## HF2⁻ attack on a Ge(SiH3)3-OH cluster representing SiGe with Ge–O bond rupture in aqueous medium, 3 further explicit waters, etchant at 1 mol/L, associative path
LC-ωPBE-D3(BJ)/SMD//B3LYP-D4 results
remark: this method missed its lab check
Gibbs free energy of the reactant complex relative to the separated reactants at 25 °C: 22.2 kJ/mol
first transition-state Gibbs energy referenced to infinitely separated reactants (germanium–fluorine bond formation and 2 hydrogen transfers, 25 °C): 47.2 kJ/mol
ΔG(separated reactants → intermediate adduct) at 25 °C: 26.6 kJ/mol
Gibbs energy ΔG of the post-reactive complex relative to the reactants at infinite separation (25 °C): 3.5 kJ/mol

## indium gallium oxide (amorphous, 3 In per 1 Ga), O atom (bonded to 2 In and 1 Ga; 2.54 Å from the defect) at interstitial H (charge +1; as a hydroxyl; nearest metals In at 2.6 Å, Ga at 2.6 Å, Ga at 2.7 Å, In at 2.9 Å and In at 2.9 Å)
LAK on r²SCAN geometries results
remark: such values missed their lab check; a learned potential made the glass
¹⁷O quadrupole coupling C_Q (eQV_zz/h): 3.24 MHz

## monoclinic ZrO2, Sc_Zr–Ga_Zr center, charge -1, spin 1/2, about C1 symmetry, nucleus: Sc with 7 O at 2.06 to 2.29 Å, part of the defect, 2.29 Å from the atom with the most spin
DD-PBE0 on HSE06 geometries results
remark: not checked against measurements; this charge is never the stable one; the sign means little, as η is near 1
⁴⁵Sc quadrupolar coupling constant CQ: -13.0 MHz

## amorphous In-Zn oxide (In:Zn = 2:1), O atom (neighbours In at 2.17 Å (which has 5 O), In at 2.18 Å (6 O), In at 2.20 Å (6 O), In at 2.26 Å (6 O)), defect-free, quenched sample 4, 1 eV broadening, energy scale calibrated to ZnO's measured peak
LAK with a full core hole on r²SCAN geometries results
remark: not checked against measurements; a learned potential made the glass
peak absorption cross section at the oxygen K edge (1st peak out of 3): 1.00 Mb
O K-edge XANES peak height (absolute cross section, 2nd of 3 peaks): 0.73 Mb
O K-edge XAS peak height (absolute cross section, 3rd of 3 peaks): 0.35 Mb

## adsorbate-free Pd(111), Si atom (in SiH; bonded to H, and to 3 Pd of the surface) of reacted SiH4 (split into SiH (on Pd) and 3 × H (on Pd)), coverage 0.95 per nm²
RPBE ΔSCF on r²SCAN+rVV10 geometries results
remark: its lab check passed, but had no case like this; other products may be lower
BE(Si 2p3/2) relative to the Fermi edge with single-line experimental calibration: 99.51 eV

## amorphous mixed oxide of indium, gallium and zinc in the atomic proportions 2:3:1, In atom (bonded to 5 O; 3.53 Å from the defect) at an O vacancy holding two H (charge +2; as one H on metal and a hydroxyl; the missing O was bonded to 2 In and 1 Ga; nearest metals Ga at 1.8 Å, In at 2.1 Å, In at 2.5 Å, Ga at 2.9 Å and Zn at 3.1 Å)
r²SCAN results
remark: not checked against measurements; a learned potential made the glass; without the cell's charged background, about 0.2 eV higher per unit of positive charge; with the core hole its sign may differ
In 1s binding energy shift without final-state effects, relative to the In average in the defect-free film: 0.20 eV
In 1s BE shift (initial state only, same atom, defective minus pristine): 0.01 eV

## HfN (space group Fm-3m), freestanding 0.62-nm-diameter nanowire oriented along the [100] direction, 12 atoms per repeat, as Hf6N6
PBEsol on rescaled r²SCAN geometries results
remark: this method missed its lab check on elements' work functions
Φ: 2.85 eV

## reaction Ti(N(CH3)2)2Cl2* → Ti(N(CH3)2)Cl2* + N(CH3)2* on Si-terminated C54-TiSi2(111) precovered with 3.7 N(CH3)2 per nm², 1.36 nm² cell
RPBE//rev-vdW-DF2 results
remark: the barrier may be too high, as the path starts above the reactants' lowest state; the layer rearranges into a higher form than its reference, and a lower one may exist
apparent activation barrier, referenced to the gas-phase reactant: 5.03 eV

## antipolar orthorhombic (Pbca) Hf0.5Zr0.5O2, clamped to the polar phase's (101) plane at +3% biaxial strain, in its own lowest orientation, one quasi-random Hf16Zr16O64 cell
r²SCAN+rVV10 results
remark: not checked against measurements
film energy relative to the polar orthorhombic phase (Pca2_1) film: -5.5 meV per formula unit

## clean In0.5Ga0.5As(110) surface, etch step *Ga + *AsH2 + HBr(g) → *Ga-Br + AsH3(g) (HBr turning AsH2 into AsH3, with its Br going to Ga; once the site has reacted with 2 HBr), 1.46 nm² cell
rev-vdW-DF2//r²SCAN+rVV10 results
remark: not checked against measurements; the alloy is an ordered stand-in
energy of reaction for infinitely separated reactants and products: -0.23 eV
ΔE (separated reactants → adsorbed products): -0.19 eV

## S diffusion in the Ir bulk
GGA-PBEsol results
remark: the same calculation in r2SCAN missed its lab check
energy of substitutional S above the most favourable S configuration there: 0.00 eV
energy of substitutional S paired with an Ir-site vacancy, relative to the lowest-energy S state there: 1.05 eV

## interstitial H in the near-interface region of a pseudomorphic Al0.5Ga0.5N/GaN(0001) heterostructure, 2.4 Å into the Al0.5Ga0.5N from interface 1, the Ga face, (0001), of GaN against Al0.5Ga0.5N, bonded to 1 N at charge +1, bonded to 1 Al + 2 Ga at charge -1
TASK results
remark: one site in one model; one charge is only metastable; the same calculation in HSE06 missed its lab check
Fermi level position above the GaN VBM where the stable charge state changes between +1 and 0: 3.24 eV

## luzonite Ga0.75Al0.25As, Si_Al defect, an ordered alloy
r²SCAN with HSE06 band edges + a hydrogenic model with r²SCAN's band mass results
remark: this method missed its lab check
(+/0) donor level above the valence band: 1.66 eV
(+/0) donor level below the conduction band: 0.01 eV

## CoSi (space group P213), B20 structure, in shear on (001) along [010], other stresses relaxed
r²SCAN results
normal strain εn across the shear plane at γ = 16.4%: 2.2 %
normal strain εn across the shear plane at γ = 17.5%: 2.5 %
normal strain εn across the shear plane at γ = 21%: 3.7 %

## 4H-SiC, Mg_Si–Ge_Si center, on the hexagonal site of Si and the quasi-cubic site of Si, net spin 2 μB at charge 0 and 1 μB at charge -1
r²SCAN results
remark: the pair isn't bound at some charges; such values missed their lab check
reorganization energy in charge state 0, from the optimized geometry of charge state -1: 0.19 eV
mean number of phonons emitted (Huang–Rhys factor) on relaxing in charge state 0 from the charge -1 geometry: 2.5
effective phonon frequency ħΩ for charge state 0 in the 0/-1 configuration coordinate diagram: 57 meV
reorganization energy in charge state -1, from the optimized geometry of charge state 0: 0.21 eV
mean number of phonons emitted (Huang–Rhys factor) on relaxing in charge state -1 from the charge 0 geometry: 2.6
effective phonon frequency ħΩ for charge state -1 in the 0/-1 configuration coordinate diagram: 64 meV

## PtAl2 (space group Fm-3m), Hf diffusing by the vacancy mechanism, on Al's site, paired with a vacancy of Al
r²SCAN results
remark: not checked against measurements
solute–vacancy binding energy (positive = attractive): 0.20 eV

## SiO2 on (110) silicon, Si atom (bonded to 1 F at 1.57 Å and 3 O at 1.58 to 1.61 Å; bonded to the added F; 4.3 Å into the amorphous SiO2 from the interface) at a Si dangling bond (backed by three O) with added F (charge 0; 4.6 Å into the amorphous SiO2 from the interface) in a stack
PBEsol ΔSCF on HSE06 geometries results
remark: atoms' shifts narrowly missed their lab check; one small model of the interface; the frozen core made Si's shifts 12% too large in test molecules; includes this model's interface dipole
Si 2p core-level shift relative to the mean binding energy inside defect-free Si: 3.74 eV
initial-state term of the Si 2p XPS chemical shift, measured from the mean peak position within the Si layer of the defect-free model: 1.28 eV
core-hole relaxation contribution to the Si 2p photoelectron binding-energy shift, with zero at the mean line inside the defect-free silicon: 2.46 eV

## gas-phase dissociative ionization e⁻ + ZrF(NMe2) → ZrF + NMe2⁺ (rearranged) + 2 e⁻
B2GP-PLYP-D3(BJ)//ωB97X-D3(BJ) results
remark: not checked against measurements; a ground state's spin is unsure; spin-contaminated
minimum energy thermochemically required for the reaction at 0 K: 9.64 eV

## interstitial-type O defect near the boundary of non-crystalline HfO2 on non-crystalline Al2O3, 0.1 Å into the amorphous Al2O3 from interface 2, bonded to 1 Al + 2 Hf + 1 O at charge 0, bonded to 1 Al + 2 Hf at charge -2
HSE results
remark: one site in one model
net spin moment of the cell at charge 0: 0.00 Bohr magnetons
distance from the O atom to its nearest bonded neighbour, O, charge state 0: 1.452 Å
partial charge of the oxygen atom from intrinsic atomic orbitals, charge state 0: -0.41 e

## β-Ga2O3, N_O–Li_Ga center, charge 0, spin 1/2, on the O site with 3 Ga at a mean 1.91 Å and the Ga site with 6 O at a mean 2.00 Å, about C1 symmetry, nucleus: O with 3 Ga at 1.83 to 1.99 Å, 2.63 Å from the atom with the most spin
r²SCAN on HSE06 geometries results
eQV_zz/h at the ¹⁷O nucleus: 4.97 MHz
N↑ − N↓ in the atom's Voronoi cell: 0.024 electrons

## GeH(GeH3)2-GeH3 as a germanium cluster model, Ge-Ge bond oxidized by H2O2(aq) with HCl(aq), 3 further explicit waters, etchant at 1 mol/L, its parts already together, one-step oxidation
LC-ωPBE-D3(BJ)/SMD//B3LYP-D4 results
remark: this method missed its lab check
Gibbs free energy of the reactant complex relative to the separated reactants at 25 °C: 25.9 kJ/mol
relative Gibbs energy of the TS referenced to separated reactants (2 Ge-O bonds formed, Ge-Ge bond broken, O-O bond broken, H transferred, 25 °C): 179.0 kJ/mol
Gibbs energy ΔG of the post-reactive complex relative to the reactants at infinite separation (25 °C): -337.2 kJ/mol

## Langmuir–Hinshelwood reaction of Rh(acac)* with H* to Rh* + Hacac* on the Rh(100) facet, Hacac: acetylacetone (enol), acac: acetylacetonate
RPBE//rev-vdW-DF2 results
remark: this method puts whole depositions too far uphill
reaction energy with each species adsorbed separately: -0.04 eV

## amorphous In-Ga-Zn oxide (In:Ga:Zn = 5:1:3), O atom (bonded to 3 In and 1 Zn; 2.91 Å from the defect) at interstitial H (charge +1; as a hydroxyl; nearest metals Zn at 2.4 Å, Zn at 2.5 Å, Zn at 2.5 Å, In at 2.6 Å and In at 2.7 Å)
r²SCAN results
remark: such values missed their lab check; a learned potential made the glass; the structure isn't a minimum in HSE06; includes a lasting rearrangement of the glass
¹⁷O quadrupole coupling C_Q (eQV_zz/h): 4.16 MHz
asymmetry parameter of the nuclear quadrupole interaction: 0.78

## bare Si(111), with adatoms and rest atoms (2×2), C atom (in CH3; bonded to 3 H, and to Si of the surface) of reacted AlMe2Cl (split into CH3AlCl (on Si) and CH3 (on Si)), coverage 0.65 per nm²
r²SCAN ΔSCF on r²SCAN+rVV10 geometries results
remark: not checked against measurements; the real surface's full reconstruction is left out; other products may be lower
C 1s binding energy shift relative to C bonded to 3 H and Al in gas-phase AlMe2Cl: -0.94 eV
initial-state part of the C 1s binding-energy shift relative to C bonded to 3 H and Al in gas-phase AlMe2Cl: 1.03 eV
ΔBE_final(C 1s) vs. gas-phase AlMe2Cl, C with 3 H and Al neighbours: -1.97 eV

## H-terminated Si0.5Ge0.5(100)-(2×1) (one H per dimer atom), surface Si atom (bonded to H, Si and Ge, and to C of the adsorbate; 0.1 Å above the adsorbate-free surface's top heavy atom) beside reacted C2H2 (inserted into a surface Ge-Si bond), coverage 0.82 per nm²
r²SCAN+rVV10 results
remark: one random arrangement of the alloy; other products may be lower
r(Si-H): 1.49 Å
bonded Si–Si distance: 2.36 Å
r(Si-Ge): 2.40 Å
Si–C bond length to the adsorbate: 1.87 Å

## (100) facet of HfF4, reaction Hf* + 4 F* + 4 NH3(g) → Hf vacancy + Hf(NH2)4(g) + 4 HF(g) at a top Hf atom (originally bonded to 6 F), 1.52 nm² cell
r²SCAN+rVV10 results
remark: this method missed its lab check on which materials etch
ΔE_rxn per atom removed (overall reaction): 8.69 eV

## Si(OCH3)(OH)3 + H2O → Si(OH)4 + CH3OH (gas-phase protonolysis)
transition-state theory with Eckart tunneling on ωB97M-V//ωB97X-D3(BJ) results
remark: this method missed its lab check on rates
log10 of the bimolecular rate constant in cm³/(molecule·s) at 100 °C (high-pressure limit): -25.5
log10 of the bimolecular rate constant in cm³/(molecule·s) at 200 °C (high-pressure limit): -23.3
log10 of the bimolecular rate constant in cm³/(molecule·s) at 300 °C (high-pressure limit): -21.8
log10 of the bimolecular rate constant in cm³/(molecule·s) at 400 °C (high-pressure limit): -20.7

## gas-phase reaction of Rh(CH2CHCH2)(CO) with SiH2Cl2 giving the oxidative-addition product Rh(CH2CHCH2)(SiH2Cl)Cl(CO)
ωB97X-D3(BJ) results
remark: an atom bridges the metal and another atom in the product
ΔS of reaction at 1 bar and 298 K: -176.1 J/(mol K)
ZPE contribution to the enthalpy of reaction: 5.5 kJ/mol

## GaN, S_N–Mn_Ga center, charge 0, spin 5/2, about Cs symmetry, nucleus: S with 3 Ga at 2.23 to 2.25 Å and 1 Mn at 2.33 Å, part of the defect, 2.33 Å from the atom with the most spin
HSE results
remark: the isotropic part lacks core polarization
smallest-magnitude principal component of A(³³S): 5.24 MHz
³³S A-tensor eigenvalue with the middle absolute value: 5.35 MHz
³³S principal hyperfine coupling constant of largest magnitude: 7.35 MHz

## O vacancy in the vicinity of the a-Al2O3/a-ZrO2 interface, 5.2 Å into the amorphous Al2O3 from interface 1, total charge +2, reaction: H in the O vacancy + H on a nearby anion → the vacancy + H2
HISS results
remark: one path at one site in one model; the vacancy has moved by the end; the end differs between HSE06 and r2SCAN; not checked against measurements
reverse barrier: 3.10 eV
ΔE = E_final − E_initial: -2.00 eV

## pristine (110) facet of InP, reaction H2S(g) → SH* + H* (dissociative adsorption; SH goes to the In atom and H to the P atom) at two top atoms that face each other across a trough (bare In and bare P), 1.47 nm² cell
transition-state theory on RPBE//r²SCAN+rVV10 results
remark: r2SCAN+rVV10 missed its lab check on barriers
lg(k/s⁻¹) for passage over the barrier from the adsorbed state at 400 °C: 11.7
lg(k/s⁻¹) for passage over the barrier from the adsorbed state at 550 °C: 11.9
lg(k/s⁻¹) for passage over the barrier from the adsorbed state at 700 °C: 12.0

## gaseous GeOBr2, name: dibromooxogermanium
G0W0@ωB97X-D3(BJ)//ωB97X-D3(BJ) results
electron binding energy of occupied level 7, numbered downward from the highest with degenerate levels taken together: 13.2 eV
electron binding energy of occupied level 8, numbered downward from the highest with degenerate levels taken together: 14.0 eV
electron binding energy of occupied level 9, numbered downward from the highest with degenerate levels taken together: 17.4 eV